{"formula": "Li2Mg3As2Se", "sg": "P4/mmm, no. 123", "xc": "GGA-PBEsol", "mean density of states in a window of roughly ±0.2 eV centred on EF [states/eV per atom]": 0.200}
{"formula": "ScGaO3", "sg": "P63/mmc, no. 194", "case": "(11-20) plane strained biaxially by -1.2%", "xc": "r²SCAN", "mean atomic volume [A^3/atom]": 10.9}